First-principles data

KNaGa₂H₈ (R-3m) / r2SCAN / atomic volume 13.3 Å3/atom
CeAgBr₆ (P-1) / r2SCAN+rVV10 shifted to the HSE06 gap / refractive index n at 47° from [010] (λ = 589 nm) 1.14 / principal index of refraction at λ = 589 nm with vibration direction 38° from c 2.15 / principal refractive index at 589 nm (25° from a) 2.45
Na2BaMn(PO4)2 (P-3m1) / r2SCAN+U shifted to the HSE06 gap / direct optical absorption onset E_onset at 1 μm⁻¹ 6.53 eV / theoretical energy difference ΔE (absorption onset minus band gap) 1.11 eV / direct optical absorption onset E_onset at 10 μm⁻¹ 7.34 eV / direct contribution to the absorption coefficient at 589 nm 0.00 per μm / ideal solar cell efficiency for a 0.5 μm thick absorber with direct absorption only 0.0 %
rhombohedral perovskite lanthanum chromite / r2SCAN+U shifted to the HSE06 gap / direct optical absorption onset E_onset at 1 μm⁻¹ 4.67 eV / theoretical energy difference ΔE (absorption onset minus band gap) 0.20 eV / direct optical absorption onset E_onset at 10 μm⁻¹ 5.28 eV / direct contribution to the absorption coefficient at 589 nm 0.00 per μm / ideal solar cell efficiency for a 0.5 μm thick absorber with direct absorption only 0.0 %
CoFeCrO4 (P4122) / r2SCAN+U / conduction-band effective mass parallel to the ab plane 7.3 m0 / conduction-band effective mass along c 7.9 m0
NpOS (P4/nmm) / r2SCAN / CIELAB lightness L* 61 / CIELAB a* (+ red, − green) -1 / CIE b* 0.00 / colour coordinate C* (CIELAB) 1
Hf₃Zr₃GeSb₂ (P-62m) / r2SCAN / number of 4p electrons per germanium atom in filled states 3.0 / EF-referenced center of mass of the occupied Ge 4p partial DOS -3.62 eV / number of 5s electrons per antimony atom in filled states 1.4 / EF-referenced center of mass of the occupied Sb 5s partial DOS -10.72 eV / number of 5p electrons per antimony atom in filled states 3.6 / EF-referenced center of mass of the occupied Sb 5p partial DOS -4.09 eV
MgNiGe₂O₆ (C2/c) / r2SCAN+U / number of 2p electrons per oxygen atom in filled states 5.1 / centre of gravity of the occupied O 2p states with respect to the top of the valence band -3.10 eV
NbNi6In (P4/mmm) / r2SCAN / CIELAB lightness L* 83 / CIELAB a* (+ red, − green) 3 / CIE b* 2 / colour coordinate C* (CIELAB) 4
YSc5Ni4 (P4/mmm) / r2SCAN / number of 4d electrons per yttrium atom in filled states 2.3 / EF-referenced center of mass of the occupied Y 4d partial DOS -1.01 eV / number of 3d electrons per scandium atom in filled states 1.9 / EF-referenced center of mass of the occupied Sc 3d partial DOS -2.00 eV / number of 3d electrons per nickel atom in filled states 8.9 / EF-referenced center of mass of the occupied Ni 3d partial DOS -2.15 eV
CuAuZn3 (Cmcm) / r2SCAN / density of states at the Fermi energy 0.23 per eV per atom
Cd2Sn2SbP3 (C2) / r2SCAN+rVV10 / B/G 2.19 / longitudinal speed of sound 4.33 km s⁻¹ / transverse speed of sound 2.31 km s⁻¹ / Debye-averaged speed of sound 2.58 km s⁻¹ / Debye temperature θD 255 K / κL,min 0.55 W/m·K
K₃CuO₃ (P-1) / r2SCAN / nearest-neighbour bond length d(Cu–O) 1.82 Å / nearest-neighbour bond length d(K–O) 2.58 Å
NaTl₃Sb₂Te₆ (C2/m) / r2SCAN+rVV10 / atomic volume 31.8 Å3/atom
Y₅Te₆ (C2/m) / r2SCAN+rVV10 / enthalpy of formation -1.66 eV atom⁻¹
Sr₃AsP (P2₁/c) / r2SCAN+rVV10 / average Bader charge of Sr 1.38 e / average Bader charge of As -2.07 e / average Bader charge of P -2.06 e
La₂Cu₂O₂TeS (P4mm) / r2SCAN / pressure coefficient of the band gap dE_g/dP -9.7 meV/GPa / theoretical dE_g/d ln V 0.77 eV / theoretical rate of change of the minimum vertical gap with the natural logarithm of volume 0.77 eV / bulk modulus (K) 79.0 GPa
La3Mg4Rh4 (Immm) / r2SCAN / bare plasma frequency ωpl 3.31 eV / rms Fermi velocity ⟨v_F²⟩^(1/2) 4.61 ×10⁵ m/s / interconnect figure of merit ρλ 22.5 ×10⁻¹⁶ Ω m² / plasma frequency along the direction where it is lowest 2.78 eV / highest plasma frequency ωp in any direction 3.61 eV / ρλ product along the best axis 19.2 ×10⁻¹⁶ Ω m²
CoNiP (F-43m) / r2SCAN / average Bader charge of Co 0.27 e / average Bader charge of Ni 0.15 e / average Bader charge of P -0.42 e
LaIrSiH (P4/nmm) / r2SCAN / enthalpy of formation -1.00 eV atom⁻¹
Ca₃ZnAl₄O₁₀ (Pca2₁) / HSE06 / theoretical bandgap 5.38 eV
CaLa₈Co₄ (C2/m) / r2SCAN / maximum ρλ over the transport axes 44.6 ×10⁻¹⁶ Ω m²
Ca₄BiAsBr₂ (P2/m) / r2SCAN+rVV10 / average Bader volume of Ca 15.3 Å3 / average Bader volume of Bi 51.4 Å3 / average Bader volume of As 44.1 Å3 / average Bader volume of Br 41.8 Å3
Sc₆C₂O₃N (C2/m) / r2SCAN / interband ε2 at 0.5 eV 0.79 / interband ε2 at 0.75 eV 0.23 / interband ε2 at 1 eV 0.10 / interband ε2 at 1.25 eV 0.05 / interband ε2 at 1.5 eV 0.06 / interband ε2 at 2 eV 1.9